First-principles data

r²SCAN gives a Si–O defect pair (Si_Zr–O_i) in monoclinic zirconia (charge 0, atom: Zr with 8 O at 2.07 to 2.44 Å, 2.4 Å from the defect) a ground-state q_Bader(Zr) of 2.66 e and a Δq_Bader(Zr) relative to the pristine bulk of 0.00 e. r²SCAN gives Ta on Hf's site in HfZrO4 (Pc) (polar orthorhombic phase, Hf and Zr in alternate (001) planes, charge +1, atom: Zr with 7 O at 2.08 to 2.26 Å, 3.7 Å from the defect) a ground-state q_Bader(Zr) of 2.68 e and a Δq_Bader(Zr) relative to the pristine bulk of 0.01 e. r2SCAN+rVV10 gives single Zr adatom on freestanding single-layer h-BN with an N-centred tetravacancy (central N and its three neighbours removed) (where it lands) a Bader partial charge of zirconium of 2.45 e, a Zr magnetic moment (Hirshfeld) of 0.02 μ_B, a total magnetic moment of 2 μ_B, a nearest-neighbor Zr–N distance of 2.09 Å and a nearest-neighbor Zr–B distance of 2.55 Å. r2SCAN (VASP) predicts that Zr_Si at the (111) intrinsic stacking fault in Si (silicon) (Fd-3m) (charge 0) has a zirconium Bader net charge at the nearest site to the fault plane of 1.4 e, a minimum Zr–Si separation for the site nearest the fault plane of 2.559 Å, an off-site shift Δr(Zr) at the site closest to the fault of 1.04 Å, a Bader charge of Zr far from the fault of 1.4 e, a minimum Zr–Si distance far from the fault plane of 2.545 Å and an off-center displacement of Zr far from the fault of 0.89 Å. r2SCAN on r2SCAN+rVV10 geometries gives a Zr atom (in C6H17N2OZr; bonded to 2 N and O, and to 2 O of the surface) of the adsorbed product of the step O-Zr(NEtMe)3* + H2O → O-Zr(NEtMe)2(OH)* + HNEtMe (earlier: Zr(NEtMe)4 binds at O-H and loses NEtMe as HNEtMe) on amorphous InGaZnO4 bearing 6.9 OH groups per square nanometer (coverage 0.86 per nm²) (remark: one small patch, and a learned potential made the glass; the surface is metastable, as it has a lower form; the product may have lower forms) a ground-state partial charge on Zr from Bader analysis of 2.51 e, an atoms-in-molecules (AIM) charge on Zr with the core vacancy present and its charge counted of 2.50 e and an extra electrons in the adsorbate's Bader volumes with the core hole relative to the ground state (overestimate of charge transfer) of 0.48. r2SCAN+rVV10 gives a single Zr atom on free-standing graphene with a 3-atom vacancy cluster (trivacancy) (where it lands) a Bader partial charge of zirconium of 2.08 e, a Zr magnetic moment (Hirshfeld) of 0.00 μ_B, a total magnetic moment of 0 μ_B and a nearest-neighbor Zr–C distance of 2.10 Å. r2SCAN on r2SCAN+rVV10 geometries gives a surface Zr atom (bonded to 6 N; 2.3 Å below the surface's top heavy atom; one of 13 alike) of bare ZrN (100) substrate a ground-state partial charge on Zr from Bader analysis of 1.90 e and an atoms-in-molecules (AIM) charge on Zr with the core vacancy present and its charge counted of 1.51 e. r²SCAN gives Zr substituting for In at the (110) antiphase boundary in InAs (indium arsenide) (F-43m) (after sliding sideways from the ideal structure, charge +1) a zirconium Bader net charge at the nearest site to the fault plane of 1.62 e, a dNN(Zr), site closest to fault plane of 2.579 Å, a Bader charge of Zr far from the fault of 1.78 e and a distance between Zr and its closest neighboring atom, far from the fault of 2.615 Å.